DFT results

WGaP in C2, +1.5% (001) biaxial strain by optB88-vdW -> calculated VBM–CBM gap 0.00 eV
ScWN3 in C2/m, cell parameters taken from YWN3 by mBJ -> calculated VBM–CBM gap 1.52 eV
Sc2YAlO6 in R-3 by r²SCAN -> calculated VBM–CBM gap 4.89 eV
Cs6O2ClBr in Cmmm by WC -> calculated VBM–CBM gap 0.70 eV
Ba3ZnO4 in R-3c by DD-PBE0 -> calculated VBM–CBM gap 3.98 eV
Zr10CrW in P-1 by HSE12s -> calculated VBM–CBM gap 0.00 eV
alpha-UH2O4 by TASK -> calculated VBM–CBM gap 2.44 eV
Mn3Cu in Pmmn, -0.75% uniaxial strain along [001] by PBEsol (remark: doubtful) -> calculated VBM–CBM gap 0.00 eV
Mg2ZnSnO4 in C2/m by HSE06 -> calculated VBM–CBM gap 1.28 eV
Li5MnPt6 in Immm, no spin by AM05 -> calculated VBM–CBM gap 0.00 eV
pyrite-type PbO2, biaxially strained by +1% in the (001) plane, cell otherwise fixed by HSEsol -> calculated VBM–CBM gap 0.00 eV; vs expt.: unstrained PbO2 (β, P42/mnm): optical gap 1.7 eV
HfZrPt2AlBi in I-4, +2% uniaxial strain along [001] by revPBE0 -> calculated VBM–CBM gap 1.83 eV
VZnCd2Ga3 in C2/m by HSE06 -> calculated VBM–CBM gap 0.00 eV
Rb2NaBi in P6_3/mmc, cell parameters taken from K2NaBi by LDA (VWN) -> calculated VBM–CBM gap 0.00 eV
V4Pd3Pt in Fmm2, cell parameters taken from Ti4Pd3Pt by PBEsol -> calculated VBM–CBM gap 0.00 eV
VHg in P2_1/m by PBEsol -> calculated VBM–CBM gap 0.00 eV
PtBr2I2 in Cmmm by r²SCAN -> calculated VBM–CBM gap 0.38 eV
C4H4O2 in P2_1, P = 1 GPa by HSE06+D3 -> calculated VBM–CBM gap 4.94 eV
CrPt3 in I4/mmm, spins parallel by LDA -> calculated VBM–CBM gap 0.00 eV
MnFe2Sn in P4/mmm, on the lattice of MnFe2Al by PBEsol -> calculated VBM–CBM gap 0.00 eV
YZn2AlGa in P4/nmm by r²SCAN -> calculated VBM–CBM gap 0.00 eV
TaRhCoPt in Pmmm, [001] axis strained uniaxially by +1% by LDA (VWN) -> calculated VBM–CBM gap 0.00 eV
KMg4Bi3 in P4/mmm by WC -> calculated VBM–CBM gap 0.34 eV
tetragonal CHN, P = 3 GPa by r2SCAN+D3(BJ) -> calculated VBM–CBM gap 6.31 eV